DFT results

When an O atom (bonded to 2 Ga and 1 Zn; 2.70 Å from the defect) at interstitial H (charge -1; as a hydroxyl; nearest metals Ga at 2.4 Å, In at 2.6 Å, Ga at 2.7 Å, Ga at 2.9 Å and Zn at 3.1 Å) in amorphous InGaZnO4 generated with a cooling rate of 3 K/ps is calculated with LAK on r2SCAN geometries (remark: such values missed their lab check; a learned potential made the glass; metals trap two of the electrons, and in HSE06 such forms are almost never as stable as charge +1), the NQCC C_Q for ¹⁷O is -5.18 MHz.